Simulation summary

Compound; Space group; System; Theory; Remark; Result; measured
PdMn3Nb2; P63/mmc; -; r2SCAN-L; doubtful: it includes the strain energy of another functional's geometry; ΔEf -0.08 eV/atom; -
RuY; P63/mmc; -; hybrid DFT (HSE06); -; "density of states within about 0.2 eV of the Fermi energy 0.351 states/eV per atom; mean Fermi speed 7.647 10⁵ m/s; G_VRH 43.32 GPa; E_Hill 114.6 GPa; total energy with respect to the CsCl structure type 37.46 meV/atom; isotropic Poisson ratio (VRH) 0.322"; -
RhBaO3; P63/mmc; -; WC; -; average volume per atom 14.2 Å3/atom; -
Ag6AsPO8; R3; -; LC-ωPBE; -; theoretical energy gap 7.15 eV; -
SrLaAlO4; I4mm; -; DFT-PBEsol; -; conduction-band effective mass 0.64 m₀; -
Ni7PdPtMn3; Pmmm; under 1.5 GPa; SOGGA; -; average volume per atom 11.5 Å3/atom; -
CrBiI6; C2; -; AM05+U+SOC; -; total magnetic moment per atom 0.38 μB/atom; -
AlNiHf; P-62m; under uniaxial strain of -3.6% in the [1-100] direction, other dimensions fixed; DFT-PBEsol; doubtful; total energy per atom referenced to zero strain 16.50 meV/atom; -
Ti3AsO2; P-3m1; lattice fixed to that of Ti3PO2; WC; -; density of states within about 0.2 eV of the Fermi energy 0.778 states/eV per atom; -
C4H12Cl2PtS2; P21/c; under 1 GPa; SCAN; -; conduction-band effective mass 1.36 m₀; -
GaNiU; P-62m; -; DFT (r2SCAN); doubtful; "elastic stiffness c44 60.76 GPa; isotropic Poisson ratio (VRH) 0.342; longitudinal wave speed cL in a polycrystal 3.732 km s⁻¹; transverse sound velocity vt of the polycrystalline aggregate 1.827 km s⁻¹; Debye temperature from elastic wave velocities 236.3 K"; Debye temperature 290 K (single crystal, calorimetric, specific heat)
Mn2C; P63/mmc; -; TM; -; average volume per atom 8.7 Å3/atom; -
Sn4Si3Ge; P3m1; +1.5% (0001) biaxial strain; hybrid DFT (HSE06); -; "theoretical direct band gap 0.572 eV; total energy per atom referenced to zero strain 5.658 meV/atom; mean biaxial stress (tension positive) 2.237 GPa"; -
Ge4SSe6Te; P3m1; -; rVV10; -; average volume per atom 24.0 Å3/atom; -
Cd3PbS3Se; R3m; under 2 GPa; N12; -; theoretical energy gap 1.19 eV; -
Ni4PtCoSi6; Pmm2; -; DFT-PBEsol; -; ΔEf -0.56 eV/atom; -
WTaO4; Pmn21; -; SCAN; -; density of states within about 0.4 eV of the Fermi energy 0.312 states/eV per atom; -
LuC2; C2/c; -; DFT (r2SCAN); -; average volume per atom 12.9 Å3/atom; -
MoCuO4; P4/nbm; -; DFT-PBEsol; -; ΔEf -1.34 eV/atom; MoCuO4 (P-1): formation enthalpy -225 kcal/mol, or -1.63 eV/atom (298 K)
Pd4FeMn3; P2/m; -0.5% (001) biaxial strain; DFT-PBEsol; -; theoretical energy gap 0.00 eV; -
Ti4O5; I4/m; -2% (001) biaxial strain; DFT-PBEsol; -; average volume per atom 9.5 Å3/atom; -
Ca2RuAuO6; R3; -; DFT-PBEsol; -; "theoretical density 6.424 g/cm^3; mean nearest-neighbour distance 2.027 Å; length of lattice vector a 5.592 Å; lattice parameter c 13.58 Å; mean distance d_avg of the 6 nearest atoms from the Au site 2.193 Å"; -
Nb5Ta3N8; P3m1; -; DFT (r2SCAN); -; density of states within about 0.4 eV of the Fermi energy 0.097 states/eV per atom; -
Lu2TeS; R-3m; -; optB88-vdW; -; "density of states within about 0.2 eV of the Fermi energy 0.344 states/eV per atom; mean Fermi speed 3.537 10⁵ m/s"; -